1. NaIn3 (Pm-3m): vdW-DF-cx (remark: doubtful) electronic density of states near the Fermi level (within about 0.2 eV) 0.504 states/eV per atom, Fermi velocity averaged over the Fermi surface 10.03 10⁵ m/s
2. InGa4Al3N8 (Cm), +2% uniaxial strain along [001]: PBE cell length a 11.89 angstrom, length of lattice vector b 3.204 angstrom, lattice constant c 11.42 angstrom, mass density 5.098 g cm⁻³, ⟨dNN⟩ 1.951 angstrom, shortest Al–X distance (X in the first shell) 1.920 angstrom